* amorphous SiO2 with 4.1×10¹⁴ OH/cm², bis(cyclopentadienyl)ruthenium adsorbed on a full inhibitor layer of butylphosphonic acid (bound by BuPO3H2 + OH* → PC4H10O3* + H2O; 3.4 per nm²), less one molecule per cell,, 1.45 nm² of surface per supercell: transition-state theory on r²SCAN+rVV10 (remark: not checked against measurements; one patch of a glass that a learned potential made; the slab has a lower form; with estimated vibrations) molecular desorption activation energy from the local Arrhenius slope at 250 °C 0.79 eV, log10 of the prefactor of molecular desorption in s⁻¹ at 250 °C 16.3, log10 of the molecular desorption rate constant in s⁻¹ at 150 °C 6.8, log10 of the molecular desorption rate constant in s⁻¹ at 250 °C 8.7, log10 of the molecular desorption rate constant in s⁻¹ at 350 °C 9.9
* lone Ru adatom on stepped Cu(111) at the B step (triangular microfacet): transition-state theory on RPBE with r²SCAN+rVV10's prefactor (remark: the same calculation in r2SCAN+rVV10 missed its lab check on barriers; the adatom is metastable, as it's lower once it enters or rearranges the surface) rate constant k(25 °C) per path for hops along the step's lower edge 270000 s⁻¹, rate constant k(100 °C) per path for hops along the step's lower edge 6.8e+06 s⁻¹, rate constant k(250 °C) per path for hops along the step's lower edge 2.7e+08 s⁻¹, rate constant k(400 °C) per path for hops along the step's lower edge 2.1e+09 s⁻¹
* interstitial Fe inside the layer in free-standing monolayer 2H-WS2: r²SCAN+rVV10 with spin–orbit coupling (remark: the same atoms are lower as another defect; one charge is never the lowest in HSE06 (negative U); such values missed their lab check) charge-state transition level (1+/0) referenced to the VBM 0.68 eV, charge-state transition level (1+/0) under the CBM 1.03 eV, vacuum-aligned ε(+1/0) -5.04 eV, charge-state transition level (0/1-) referenced to the VBM 1.12 eV, charge-state transition level (0/1-) under the CBM 0.59 eV, vacuum-aligned ε(0/-1) -4.60 eV
* free pair of neutral iron and tin atoms, vs. E_cm, classical scattering on the repulsive part of V(r), lowest state found: scalar-relativistic ωB97M-V (remark: not checked against measurements) cross section for momentum transfer at an energy of 100 eV 4.45 Å², cross section for momentum transfer at an energy of 300 eV 2.76 Å², cross section for momentum transfer at an energy of 1000 eV 1.46 Å², cross section for momentum transfer at an energy of 3000 eV 0.779 Å²
* cubic Ge (Fd-3m, #227), sheared along [11-2] on (111) with all other stress components relaxed to a constant 2 GPa hydrostatic tension, stress and strain in excess of their hydrostatic values: r²SCAN enthalpy per atom relative to the unsheared state at a shear strain of 1.4% 0.6 meV/atom, enthalpy per atom relative to the unsheared state at a shear strain of 3.5% 4.0 meV/atom, enthalpy per atom relative to the unsheared state at a shear strain of 7% 15.4 meV/atom, enthalpy per atom relative to the unsheared state at a shear strain of 10.5% 33.3 meV/atom, enthalpy per atom relative to the unsheared state at a shear strain of 14% 56.7 meV/atom, enthalpy per atom relative to the unsheared state at a shear strain of 17.5% 84.3 meV/atom
* tetragonal HfAg (P4/nmm, #129), DFT-r2SCAN optimised crystal structure: PBEsol + Boltzmann transport with a constant mean free path (remark: the same calculation in r2SCAN missed its lab check) 1/(e·abs(mean R_H)) at 295 K 6.40 ×10²² cm⁻³, Hall mobility per nm of mean free path at 295 K 0.731 cm²/Vs
* otherwise clean Si0.5Ge0.5(001)-(2×1) coherently strained to Si (−2.0% strain), reaction SiH2CH3* → SiH(CH3)* + H* (decomposition of an adsorbed fragment; the group's H moves to a surface Si atom that is three or more bonds from its site, and its Si atom bonds to a surface Ge atom that is two bonds from its site) at the two atoms of one dimer (Si-SiH2CH3 and Si-H), slab model with a 2.36 nm² lateral cell: RPBE//r²SCAN+rVV10 (remark: not checked against measurements; one random arrangement of the alloy) reaction energy for forming the product at the most favourable site found -0.31 eV
* a-Ga-Zn-O (cation ratio Ga:Zn = 5:1), O atom (bonded to 3 Ga; 3.71 Å from the defect) at interstitial H (charge -1; as a hydroxyl; nearest metals Ga at 2.4 Å, Ga at 2.4 Å, Zn at 2.9 Å, Ga at 2.9 Å and Ga at 3.3 Å): r²SCAN (remark: such values missed their lab check; a learned potential made the glass; metals trap two of the electrons, and in HSE06 such forms are almost never as stable as charge +1) C_Q(¹⁷O) 4.76 MHz, asymmetry η_Q of the quadrupole coupling tensor 0.35